Calculated properties

ωB97M-V/C-PCM//B3LYP-D4 run on NH₂O⁻-mediated Si–N bond breaking in the SiF₃-N(SiH₃)₂ cluster model of silicon nitride in water, 3 extra explicit H2O, [etchant] = 1 M, associative pathway (remark: this method missed its lab check; ωB97M-V's Si-N barriers are far below those from measured etch rates) finished: Gibbs energy barrier at 25 °C (largest rise from the reactants or any minimum reached first) = 54.7 kJ/mol, log10 of the Eyring rate per bond in s⁻¹ (25 °C, 1 mol/L of etchant) = 3.2
DFT (r2SCAN) run on quartz-type germanium oxide, Ge-site P next to Ge-site Al (P_Ge–Al_Ge), lowest-energy configuration for each charge state (remark: the supercell may bias an open shell's anisotropy; not checked against measurements) finished: lowest principal value of the elastic dipole (positive if it expands the crystal) (charge +1, Fermi level at the valence band top) = -3.0 eV, middle principal value of the elastic dipole (positive if it expands the crystal) (charge +1, Fermi level at the valence band top) = -2.3 eV, highest principal value of the elastic dipole (positive if it expands the crystal) (charge +1, Fermi level at the valence band top) = 0.5 eV
HSE06 on r²SCAN geometries run on In-Ga-Zn oxide (amorphous, 1:3:2 metal atomic ratio), O atom (bonded to 2 In and 2 Ga at 1.86 to 2.35 Å), defect-free, melt-quenched sample 6 (remark: such values missed their lab check; a learned potential made the glass) finished: quadrupole coupling C_Q of ¹⁷O = -3.47 MHz
transition-state theory with Eckart tunneling on PBE0-D3(BJ)//ωB97X-D3(BJ) run on the gas-phase ligand exchange SiH(CH3)2(N(CH3)2) + SiH4 → SiH2(CH3)(N(CH3)2) + SiH3CH3 (remark: not checked against measurements) finished: log10 of the rate constant in cm³ molecule⁻¹ s⁻¹ (100 °C, high-pressure limit) = -48.7, log10 of the rate constant in cm³ molecule⁻¹ s⁻¹ (200 °C, high-pressure limit) = -41.5, log10 of the rate constant in cm³ molecule⁻¹ s⁻¹ (300 °C, high-pressure limit) = -36.8, log10 of the rate constant in cm³ molecule⁻¹ s⁻¹ (400 °C, high-pressure limit) = -33.4
hybrid DFT (HSE06) run on carbon (Fd3̄m), substitutional O impurity next to a substitutional Mg impurity (O_C–Mg_C), charge +2, spin 1, about C3v symmetry, nucleus: C with 4 C at 1.48 to 1.55 Å, 1.48 Å from the atom with the most spin, mean of 3 alike finished: isotropic ¹³C hyperfine coupling a = -7.71 MHz, axial ¹³C hyperfine coupling b (A∥ = a + 2b) = 1.06 MHz, net spin on the atom (in its Voronoi cell) = 0.002 electrons, net s spin on the atom (in its PAW sphere) = -0.002 electrons, net p spin on the atom (in its PAW sphere) = -0.003 electrons
PBEsol ΔSCF on r²SCAN+rVV10 geometries run on (11̄02) face of alpha-phase Al₂O₃, hydroxylated to 4.1 terminally bound and 4.1 bridge-bonded OH per nm², O atom (bonded to H and C, and to Al of the surface; donating an H bond to O) of intact adsorbed acetic acid, areal coverage of 0.82 per square nanometer (remark: not checked against measurements; a bond of the surface opens) finished: core-level O 1s binding-energy shift (relative to O bonded to H and C in gaseous AcOH) = -2.47 eV
DFT (r2SCAN) run on zirconium (P6₃/mmc), one fluorine atom captured by a single vacancy, F coordinated by 5 Zr (remark: not checked against measurements) finished: binding energy of interstitial F to the vacancy (positive if they attract, without zero-point energy) = 0.56 eV, binding energy of interstitial F to the vacancy (positive if they attract, with zero-point energy) = 0.56 eV
r²SCAN+rVV10 run on pristine GaAs (110) facet, surface Ga atom (bonded to 3 As, and to N of the adsorbate; 0.3 Å below the adsorbate-free surface's top heavy atom; one of 2 alike) beside intact adsorbed Ti(NMe2)4, areal coverage of 0.74 per square nanometer finished: shortest bond length Ga-As = 2.43 Å, longest bond length Ga-As = 2.50 Å, bond length Ga-N (to the adsorbate) = 2.08 Å
DFT (r2SCAN) run on Si dangling bond (backed by three Si) with added S near the interface of SiO2 on Si0.75Ge0.25(001) strained to Si, d_int = 0.8 Å (in Si₀.₇₅Ge₀.₂₅, from interface #2) (remark: one site in one model; the site was built around H, so may be tight; a lower structure may be missing; the passivant also bonds to other atoms; the defect moves or rebonds away from this site; not checked against measurements) finished: passivation reaction energy (negative if exothermic) exchanging atoms with orthorhombic S8 (Fermi level at mid-gap of Si0.75Ge0.25) = -0.66 eV, passivation reaction energy (negative if exothermic) from H2S, releasing H2 (Fermi level at mid-gap of Si0.75Ge0.25) = -0.38 eV
hybrid DFT (HSE06) run on cassiterite (stannic oxide), Sn-site Sb next to Sn-site Ga (Sb_Sn–Ga_Sn), lowest-energy configuration for each charge state (remark: the pair may not be bound; the supercell may bias an open shell's anisotropy; not checked against measurements) finished: slope of the formation energy with tensile biaxial strain in the (001) plane (charge +2, Fermi level at the valence band top) = 51 meV/%, slope of the formation energy with tensile strain under uniaxial stress along [100] (charge +2, Fermi level at the valence band top) = 11 meV/%
r²SCAN + T-matrix run on wurtzite AlN (P63mc), interstitial W, neutral (remark: not checked against measurements) finished: lowest resonant phonon-scattering frequency (sharp or broad, from the scattering phase shifts) = 4.5 THz
DFT-LDA run on orthorhombic antipolar HfO₂ (space group No. 61, Pbca) containing uncompensated oxygen vacancies on 3.12% of the O sublattice, epitaxially constrained to the polar phase's -2% biaxially strained (001) plane, in its own most stable orientation, Hf₃₂O₆₂ cell (remark: not checked against measurements) finished: energy relative to the polar Pca21 film = -46.1 meV per formula unit
ωB97M-V/SMD//B3LYP-D4 with 12 explicit outer waters and a learned potential's vibrations run on aqueous conversion of [Ag(C2HO4)(H2O)2] (T-shaped, singlet, ligand bound by 1 carboxyl O, protonated at carboxyl O) to [Ag(C2HO4)(H2O)] (T-shaped, singlet, ligand bound by 2 carboxyl O, protonated at carboxyl O), balanced by liquid water; ligand, in any protonation state: oxalate (remark: not checked against measurements; unsure by about 10 kJ/mol) finished: standard Gibbs energy change at 25 °C = 18.0 kJ/mol
r²SCAN+rVV10 run on an O vacancy with 2 La in place of 2 Hf beside it near the interface of amorphous HfO2 on monolayer WSe2, 2.0 Å into the amorphous HfO2 from interface 1 (remark: one site in one model; the defect moves or rebonds away from this site; includes a wider rearrangement of the stack; a lower structure may be missing; not checked against measurements) finished: passivation reaction energy (negative if exothermic) exchanging atoms with double hcp La and hcp Hf (Fermi level at mid-gap of monolayer WSe2) = 0.21 eV
HSE06-D3(BJ)//r²SCAN+rVV10 run on α-cristobalite SiO2(101) with 4.9 single silanols per nm², reaction O-H* + Ge2H6 → O-GeH3* + GeH4 (first ligand exchange; GeH3 = germyl), 1.63 nm² cell finished: lowest unoccupied level of the slab (after the step, with any gaseous product gone, relative to vacuum) = -1.20 eV
harmonic transition-state theory on rev-vdW-DF2 run on the reaction SiH2I2* → SiH2I* + I* on Si-terminated PtSi(011) (axes b < a < c) precovered with 6.3 I per nm², 1.58 nm² cell (remark: this method missed its lab check on clean surfaces' barriers; the barrier may be too high, as the path starts above the reactants' lowest state; the layer rearranges into a higher form than its reference, and a lower one may exist) finished: log10 of the reaction probability per collision from the gas (300 °C, if the layer doesn't block it) = -15.6